First-principles data

Ge (Fd-3m) with Mg on 1.56% of the Ge sites (6.8×10²⁰ cm⁻³), periodic array of neutral dopants, at the undoped r2SCAN lattice, no spin-orbit coupling, conduction band edge taken at L by HSE06 on r2SCAN geometries (remark: this method missed its lab check; the band is ill-defined at some k-points; the Fermi level is uncertain) → rise of the absorption edge 0.620 eV
monoclinic (P21/c) HfO2 with La on 12.5% of the cation sites and compensating vacancies on 3.12% of the O sites, with the dopants filling adjacent cation planes in turn, normal to the polar phase's a axis, stress-free, Hf28La4O62 cell by DFT-r2SCAN → mean static permittivity (at fixed strain) 19.6, lowest principal static permittivity (at fixed strain) 16.2, middle principal static permittivity (at fixed strain) 20.4, highest principal static permittivity (at fixed strain) 22.3
monoclinic ZrO2, Al substitutional on Zr complexed with a Cl substitutional on O, q = -1, S = 1/2, 3-fold coordinated O site with a mean Zr–O distance of 2.09 Å, approximate C1 symmetry by PBEsol on HSE06 geometries → net spin on all the Al atoms 0.00 electrons, net spin on all the Cl atoms 0.01 electrons, net spin on all the O atoms 0.31 electrons, net spin on all the Zr atoms 0.68 electrons
the first intermediate in the aqueous cleavage of the In-O bond of InCl2(H2O)-OIn(OH)2(H2O) (a cluster model of In2O3) by H2O2 (keeping its O-O bond), 3 further explicit waters, etchant at 1 mol/L, a path on which the metal first binds the new group; at this point: with the bond whole and a new group other than water on the metal by B3LYP-D4/C-PCM → In-O distance (bond to the leaving group) 2.165 Å